Cs<sub>3</sub>AcSc<sub>2</sub>Te<sub>6</sub> in C2/m by r2SCAN+rVV10 -> band centre from the valence band top (filled shells, Ac 5f) -2.57 eV, electrons per atom (filled shells, Te 5s) 1.8, band centre from the valence band top (filled shells, Te 5s) -10.11 eV, electrons per atom (filled shells, Te 5p) 4.8, band centre from the valence band top (filled shells, Te 5p) -1.59 eV
K3Na2SnBi3 in Ibca by r2SCAN+rVV10 -> band centre from the valence band top (filled shells, Bi 6s) -10.12 eV, electrons per atom (filled shells, Bi 6p) 4.2, band centre from the valence band top (filled shells, Bi 6p) -1.23 eV
SrCdGeS4 in Ama2 by r2SCAN+rVV10 -> band centre from the valence band top (filled shells, S 3p) -1.94 eV
ZnGa<sub>2</sub>S<sub>4</sub> in P-42m by DFT (r2SCAN) -> band centre from the valence band top (filled shells, S 3p) -2.40 eV
SrCuSbS<sub>3</sub> in P2<sub>1</sub>/m by DFT (r2SCAN) -> band centre from the valence band top (filled shells, S 3p) -3.42 eV
LiAgIn2I4 in P2/m by r2SCAN+rVV10 -> band centre from the valence band top (filled shells, I 5p) -2.79 eV
Cu<sub>3</sub>NbSe<sub>2</sub>S<sub>2</sub> in Cmm2 by DFT (r2SCAN) -> band centre from the valence band top (filled shells, S 3p) -3.70 eV
CsTlAgBr<sub>3</sub> in P2<sub>1</sub>/m by r2SCAN+rVV10 -> band centre from the valence band top (filled shells, Ag 4d) -2.35 eV, electrons per atom (filled shells, Br 4p) 5.6, band centre from the valence band top (filled shells, Br 4p) -1.54 eV
K2NaBiBr6 in P2_1/c by r2SCAN+rVV10 -> band centre from the valence band top (filled shells, Br 4p) -1.12 eV
K6YbI8 in Fm-3m by r2SCAN+rVV10 -> band centre from the valence band top (filled shells, I 5p) -4.24 eV
ScTeCl in Pmmn by r2SCAN+rVV10 -> band centre from the valence band top (filled shells, Cl 3p) -4.59 eV
Tl<sub>2</sub>MnGaSe<sub>4</sub> in I-4 by r2SCAN+rVV10 -> band centre from the valence band top (filled shells, Ga 4s) -7.27 eV, electrons per atom (filled shells, Ga 4p) 1.8, electrons per atom (filled shells, Se 4p) 4.6, band centre from the valence band top (filled shells, Se 4p) -2.28 eV
Rb<sub>2</sub>MnZrS<sub>4</sub> in Fddd by r2SCAN+rVV10 -> band centre from the valence band top (filled shells, S 3p) -2.04 eV
Cs<sub>2</sub>Ga<sub>6</sub>Ge<sub>3</sub>S<sub>14</sub> in P-3m1 by r2SCAN+rVV10 -> band centre from the valence band top (filled shells, Ge 4s) -8.33 eV, electrons per atom (filled shells, Ge 4p) 2.1, electrons per atom (filled shells, S 3p) 4.6, band centre from the valence band top (filled shells, S 3p) -3.00 eV
K2CaSnBr6 in R3 by r2SCAN+rVV10 -> band centre from the valence band top (filled shells, Br 4p) -1.95 eV
K<sub>2</sub>PuI<sub>4</sub>Br<sub>2</sub> in C2/m by r2SCAN+U -> band centre from the valence band top (filled shells, I 5p) -1.19 eV, electrons per atom (filled shells, Br 4p) 5.4, band centre from the valence band top (filled shells, Br 4p) -1.80 eV
RbTlCu<sub>2</sub>I<sub>4</sub> in I222 by r2SCAN+rVV10 -> band centre from the valence band top (filled shells, Cu 3d) -1.12 eV, electrons per atom (filled shells, I 5p) 5.4, band centre from the valence band top (filled shells, I 5p) -2.17 eV
CsTb<sub>2</sub>Ag<sub>3</sub>Te<sub>5</sub> in Cmcm by r2SCAN+rVV10 -> band centre from the valence band top (filled shells, Te 5s) -11.17 eV, electrons per atom (filled shells, Te 5p) 4.8, band centre from the valence band top (filled shells, Te 5p) -2.55 eV
Rb<sub>3</sub>Pb<sub>2</sub>SnCl<sub>9</sub> in P-3m1 by r2SCAN+rVV10 -> band centre from the valence band top (filled shells, Sn 5s) -5.40 eV, electrons per atom (filled shells, Sn 5p) 1.4, electrons per atom (filled shells, Cl 3p) 5.6, band centre from the valence band top (filled shells, Cl 3p) -3.65 eV
Li<sub>5</sub>SbS<sub>3</sub>I<sub>2</sub> in Pnnm by DFT (r2SCAN) -> band centre from the valence band top (filled shells, I 5p) -1.52 eV
Sr<sub>2</sub>GeTe<sub>2</sub>S<sub>2</sub> in P2<sub>1</sub>/m by r2SCAN+rVV10 -> band centre from the valence band top (filled shells, Te 5p) -1.95 eV, electrons per atom (filled shells, S 3p) 5.0, band centre from the valence band top (filled shells, S 3p) -3.03 eV
K<sub>5</sub>PaSe<sub>5</sub> in C2/m by r2SCAN+rVV10 -> band centre from the valence band top (filled shells, Se 4p) -1.02 eV
ordered RbPbAs<sub>0.5</sub>P<sub>0.5</sub> in P3m1 by r2SCAN+rVV10 -> band centre from the valence band top (filled shells, As 4s) -9.98 eV, electrons per atom (filled shells, As 4p) 3.8, band centre from the valence band top (filled shells, As 4p) -1.90 eV, electrons per atom (filled shells, P 3p) 3.9, band centre from the valence band top (filled shells, P 3p) -2.01 eV
CsIn<sub>5</sub>S<sub>8</sub> in C2/m by DFT (r2SCAN) -> band centre from the valence band top (filled shells, S 3p) -1.81 eV
GaMo<sub>4</sub>Te<sub>4</sub>S<sub>4</sub> in F-43m by DFT (r2SCAN) -> band centre from the valence band top (filled shells, Te 5s) -11.30 eV, electrons per atom (filled shells, Te 5p) 4.2, band centre from the valence band top (filled shells, Te 5p) -2.80 eV, electrons per atom (filled shells, S 3p) 4.3, band centre from the valence band top (filled shells, S 3p) -3.81 eV
LaZn3As3 in P63/mmc by DFT (r2SCAN) -> band centre from the valence band top (filled shells, As 4s) -11.05 eV, electrons per atom (filled shells, As 4p) 4.4, band centre from the valence band top (filled shells, As 4p) -2.80 eV
RbCaSnCl5 in C2/c by r2SCAN+rVV10 -> band centre from the valence band top (filled shells, Cl 3p) -2.38 eV
NaLaZnTe3 in Cmcm by r2SCAN+rVV10 -> band centre from the valence band top (filled shells, Te 5s) -10.28 eV, electrons per atom (filled shells, Te 5p) 4.8, band centre from the valence band top (filled shells, Te 5p) -1.68 eV
K<sub>2</sub>LiLaBr<sub>6</sub> in P2<sub>1</sub>/c by r2SCAN+rVV10 -> band centre from the valence band top (filled shells, Br 4p) -0.85 eV
Tl<sub>3</sub>Y<sub>3</sub>PaS<sub>8</sub> in R-3m by r2SCAN+rVV10 -> band centre from the valence band top (filled shells, Pa 5f) -1.30 eV, electrons per atom (filled shells, S 3p) 4.6, band centre from the valence band top (filled shells, S 3p) -3.59 eV
K2Li2NpSe4 in C2/m by r2SCAN+rVV10 -> band centre from the valence band top (filled shells, Se 4p) -1.54 eV
RbCeCo<sub>2</sub>Cl<sub>8</sub> in R-3 by r2SCAN+U+rVV10 -> band centre from the valence band top (filled shells, Co 3d) -4.45 eV, electrons per atom (filled shells, Cl 3p) 5.5, band centre from the valence band top (filled shells, Cl 3p) -3.50 eV